PBEsol run on LaSc3Co4Ge2Si2 [I4mm], -1% biaxial strain in the (001) plane finished: volume = 16.2 A^3/atom
PBEsol run on cubic MnMoAs [#215], under uniaxial strain of +0.75% in the [110] direction finished: density of states within about 0.4 eV of the Fermi energy = 0.472 states/eV per atom, elastic strain energy = 0.508 meV/atom, axial stress under uniaxial loading (tensile positive) = 1.436 GPa
PBEsol+DMFT run on gamma-Ti3O5 [C2/c], -3.6% uniaxial strain along [100] finished: maximum dynamically screened moment of a d shell in the paramagnetic state = 0.598 μ_B, max. instantaneous d moment = 1.396 μ_B, effective mass enhancement = 1.744
rigid-ion Morse (force field) run on Zn2SnSiO6 [R3] finished: incompressibility = 218 GPa
LDA run on PbB2O4 [Cccm] finished: computed lowest direct band-gap energy E_dir = 2.443 eV
PET-OMat-S (machine-learned potential) run on orthorhombic Ba3GeBr2 [#71] (remark: without LO-TO splitting) finished: highest Γ-point phonon frequency = 129 cm^-1
rev-vdW-DF2 run on MoTlOCl4 [C2] finished: volume = 23.7 A^3/atom
r²SCAN+D3(BJ) run on Ti4S5Te3 [Pm] finished: Ti-site bond length averaged over the 6 nearest neighbours = 2.548 Å